Formula & Symmetry & Case & Functional & Remark & Result & expt. \\
\hline
LaF3 (lanthanum(III) fluoride) & P6_3/m & - & GGA-PBEsol & - & polycrystalline shear modulus in the Voigt-Reuss-Hill approximation 22.68 GPa; Young's modulus (Voigt–Reuss–Hill average) 59.68 GPa; C11 64.56 GPa; C12 42.89 GPa; C13 36.97 GPa & LaF3 (P-3c1): shear modulus 46 GPa, Young's modulus 120 GPa \\
Mg2NiSe4 & Imma & - & r²SCAN & - & formation energy per atom -0.76 eV per atom & - \\
Sc5GaN6 & C2/m & +2% isotropic strain within the (001) plane & HSE & - & cell length a 5.573 Å; lattice constant b 9.646 Å; length of lattice vector c 5.434 Å; crystallographic density Dx 4.581 g cm⁻³; mean nearest-neighbour (NN) spacing 2.240 Å; shortest Sc–X distance (X in the first shell) 2.236 Å & - \\
Mg2BeZn2Te5 & I-4m2 & uniaxial [110] strain of -0.8% & GGA-PBEsol & - & computed band-gap energy 1.80 eV & - \\
SrAuSeF & P4/nmm & - & DFT-LDA & - & compression modulus 76 GPa & - \\
LiCdInTe2Se & P1 & P1-ordered, unlike-pair fraction 50% & HSE & - & formation energy per atom -0.76 eV per atom & - \\
BeMg3Se2Te2 & Pmm2 & - & r²SCAN & - & compression modulus 48 GPa & - \\
BaHfSb2O8 & P-3m1 & - & r²SCAN & - & formation energy per atom -2.29 eV per atom & - \\
CsBe4Sb3 & P4/mmm & - & MACE-MPA-0 (machine-learned potential) & - & compression modulus 39 GPa & - \\
PuF3 (plutonium(III) fluoride) & P6_3/mmc & - & HSE & - & maximum local spin moment 4.456 μB & - \\
Gd4BiSbC4 & P4/mmm & - & BEEF-vdW & doubtful: it includes the strain energy of another functional's geometry & formation energy per atom 0.27 eV per atom & - \\
WGeO4 & Pnna & +2% (001) biaxial strain, out-of-plane dimension fixed & sX-LDA & - & computed band-gap energy 1.75 eV & - \\
ordered Y2Si2.5Ge0.5 & C2/m & - & LDA (VWN) & - & computed band-gap energy 0.00 eV & - \\
MgZn3Hg2S6 & P1 & - & GGA-PBEsol & - & transverse wave speed cT in a polycrystalline solid 2.131 km s⁻¹; Debye temperature from elastic constants 255.9 K & - \\
MgCdSc3Ag & I4/mmm & +1% isotropic strain within the (110) plane & r²SCAN & - & εzz (z normal to the (110) plane) -0.960 % & - \\
BNH5Br & Cmc2_1 & - & r2SCAN+D3(BJ) & doubtful & orientationally averaged effective hole mass (harmonic average) 1.485 m_0 & - \\